Formula & Case & Functional & Remark & Log10 of the net rate per site in s⁻¹, ignoring competing reactions (150 °C) & Log10 of the net rate per site in s⁻¹, ignoring competing reactions (250 °C) & Log10 of the net rate per site in s⁻¹, ignoring competing reactions (350 °C) \\
\hline
bare TiN(100) slab & reaction [C2H2N3]* + Mo(CO)6 → [C2H2N3]Mo(CO)5* + CO at a full inhibitor layer of 1,2,4-triazole (bound by triazole → C2H2N3* + ½ H2; 5.6 per nm²), less one molecule per cell,, in-plane cell area 1.78 nm², pressure of the gas 10 Pa & transition-state theory on r2SCAN+rVV10 & not checked against measurements; from a constrained structure, not a true saddle; with estimated vibrations & -10.0 & -8.4 & -7.4 \\